Calculated properties

TaSi2 (P6222), B trapped at a vacancy of Si / DFT (r2SCAN) (remark: not checked against measurements) / log10 of the vacancy concentration per host atom required to trap 50% of the B at 100 °C -30.4 / log10 of the vacancy concentration per host atom required to trap 50% of the B at 400 °C -17.5 / log10 of the vacancy concentration per host atom required to trap 50% of the B at 800 °C -11.5
MoN (Pnma), B bound to the Mo vacancy / r2SCAN+rVV10 on rescaled r2SCAN geometries (remark: not checked against measurements) / log10 of the vacancy concentration per host atom required to trap 50% of the B at 100 °C -37.7 / log10 of the vacancy concentration per host atom required to trap 50% of the B at 400 °C -20.8 / log10 of the vacancy concentration per host atom required to trap 50% of the B at 800 °C -12.8